When Ni₅In₃Sn₂ (space group Cmcm, orthorhombic) is calculated with PET-OMat-S (machine-learned potential), the shear modulus (VRH average) is 51.42 GPa, the aggregate Young's modulus Y (VRH) is 134.0 GPa, the νH is 0.303, the isotropic aggregate VP is 4.529 km s⁻¹, the polycrystalline transverse sound velocity is 2.408 km s⁻¹ and the elastic-constant Debye temperature TD is 315.4 K.
We ran MACE-MPA-0 (machine-learned potential) on Mg₂Cd₂Te₃Se (space group C2, monoclinic) and found that its shear modulus (VRH average) is 12.90 GPa, its aggregate Young's modulus Y (VRH) is 34.47 GPa, its max. Γ phonon freq. (computed cell) is 247.3 cm-1, its enthalpy of mixing ΔH_mix from the I4̄2d end members MgCdSe₂ and MgCdTe₂ is 5.327 meV atom⁻¹, its νH is 0.336 and its isotropic aggregate VP is 3.397 km s⁻¹.
We ran MEAM (force field) on Mn₂FeCo (space group I4/mmm, tetragonal) and found that its shear modulus (VRH average) is 53.92 GPa, its aggregate Young's modulus Y (VRH) is 146.3 GPa, its stiffness matrix element C11 is 222.2 GPa, its stiffness matrix element C12 is 158.6 GPa, its stiffness matrix element C13 is 145.7 GPa and its stiffness matrix element C33 is 194.4 GPa.
We ran MACE-MPA-0 (machine-learned potential) on Ca4Ag2ZnGa (space group R-3m) and found that its shear modulus (VRH average) is 18.78 GPa, its aggregate Young's modulus Y (VRH) is 47.27 GPa, its stiffness matrix element C11 is 61.51 GPa, its stiffness matrix element C12 is 20.51 GPa, its stiffness matrix element C13 is 16.22 GPa and its stiffness matrix element C33 is 64.42 GPa.
We ran PET-OMat-S (machine-learned potential) on MgZrPdCu (space group F4̄3m, cubic) and found that its shear modulus (VRH average) is 32.68 GPa, its aggregate Young's modulus Y (VRH) is 89.12 GPa, its stiffness matrix element C11 is 137.2 GPa, its stiffness matrix element C12 is 94.49 GPa, its stiffness matrix element C44 is 43.47 GPa and its νH is 0.363.
We ran PET-OMat-S (machine-learned potential) on Mn₂Rh₆B (space group Fm3̄m, cubic) and found that its shear modulus (VRH average) is 80.25 GPa, its aggregate Young's modulus Y (VRH) is 214.3 GPa, its stiffness matrix element C11 is 331.1 GPa, its stiffness matrix element C12 is 159.1 GPa, its stiffness matrix element C44 is 76.61 GPa and its νH is 0.335.
When Ba2VSe3S (space group P21) is calculated with PET-OMat-S (machine-learned potential), the shear modulus (VRH average) is 12.64 GPa, the aggregate Young's modulus Y (VRH) is 32.58 GPa, the max. Γ phonon freq. (computed cell) is 422.6 cm-1, the enthalpy of mixing ΔH_mix from the P21/m end members Ba₂VS₄ and Ba₂VSe₄ is -4.056 meV atom⁻¹, the νH is 0.288 and the isotropic aggregate VP is 3.055 km s⁻¹.
When BaSrIr4CuSb3 (space group I212121) is calculated with PET-OMat-S (machine-learned potential), the shear modulus (VRH average) is 37.53 GPa, the aggregate Young's modulus Y (VRH) is 100.9 GPa, the max. Γ phonon freq. (computed cell) is 202.4 cm-1, the enthalpy of mixing ΔH_mix from the P4̄m2 end members Sr₂Ir₄CuSb₃ and Ba₂Ir₄CuSb₃ is 2.308 meV atom⁻¹, the νH is 0.344 and the isotropic aggregate VP is 3.824 km s⁻¹.
When AgInSn (space group F4̄3m, cubic) is calculated with PET-MAD-S 1.6 (machine-learned potential), the shear modulus (VRH average) is 11.19 GPa, the aggregate Young's modulus Y (VRH) is 31.61 GPa, the stiffness matrix element C11 is 76.57 GPa, the stiffness matrix element C12 is 52.39 GPa, the stiffness matrix element C44 is 10.62 GPa and the νH is 0.413.
When CrBO₄ (space group I4̄, tetragonal) is calculated with PBEsol, the shear modulus (VRH average) is 27.84 GPa, the aggregate Young's modulus Y (VRH) is 63.41 GPa, the stiffness matrix element C11 is 71.20 GPa, the stiffness matrix element C12 is -20.42 GPa, the stiffness matrix element C13 is 21.82 GPa and the stiffness matrix element C33 is 110.9 GPa.
When RhNi4 (space group I4/m) is calculated with PET-OMat-S (machine-learned potential), the shear modulus (VRH average) is 93.20 GPa, the aggregate Young's modulus Y (VRH) is 242.7 GPa, the stiffness matrix element C11 is 305.0 GPa, the stiffness matrix element C12 is 141.2 GPa, the stiffness matrix element C13 is 167.2 GPa and the stiffness matrix element C33 is 279.9 GPa.
When Ba₃Lu₂O₆ (space group I4/mmm, tetragonal) is calculated with MACE-MPA-0+D3(BJ) (machine-learned potential), the shear modulus (VRH average) is 33.97 GPa, the aggregate Young's modulus Y (VRH) is 90.82 GPa, the stiffness matrix element C11 is 135.9 GPa, the stiffness matrix element C12 is 110.0 GPa, the stiffness matrix element C13 is 55.05 GPa and the stiffness matrix element C33 is 133.3 GPa.
When CaGaBSnO₆ (space group R3, rhombohedral) is calculated with LDA, the shear modulus (VRH average) is 51.18 GPa, the aggregate Young's modulus Y (VRH) is 133.4 GPa, the max. Γ phonon freq. (computed cell) is 1130 cm-1, the νH is 0.304, the isotropic aggregate VP is 6.168 km s⁻¹ and the polycrystalline transverse sound velocity is 3.274 km s⁻¹.
We ran SevenNet-0 (machine-learned potential) on Nb₅Ru₆Pt (space group Immm, orthorhombic) and found that its shear modulus (VRH average) is 26.91 GPa, its aggregate Young's modulus Y (VRH) is 77.52 GPa, its νH is 0.440, its isotropic aggregate VP is 4.793 km s⁻¹, its polycrystalline transverse sound velocity is 1.564 km s⁻¹ and its elastic-constant Debye temperature TD is 210.7 K.
When FeCoPt₆Cu₈ (space group P1̄, triclinic) is calculated with EAM (force field), the shear modulus (VRH average) is 47.39 GPa, the aggregate Young's modulus Y (VRH) is 130.3 GPa, the max. Γ phonon freq. (computed cell) is 272.4 cm-1, the enthalpy of mixing ΔH_mix from the C2/m end members CoPt₃Cu₄ and FePt₃Cu₄ is -0.654 meV atom⁻¹, the νH is 0.374 and the isotropic aggregate VP is 3.961 km s⁻¹.
When LaScPt₂Ge₂ (space group P3̄m1, trigonal) is calculated with PET-OMAD-S (machine-learned potential), the shear modulus (VRH average) is 48.55 GPa, the aggregate Young's modulus Y (VRH) is 128.0 GPa, the stiffness matrix element C11 is 225.2 GPa, the stiffness matrix element C12 is 109.2 GPa, the stiffness matrix element C13 is 69.71 GPa and the stiffness matrix element C33 is 147.5 GPa.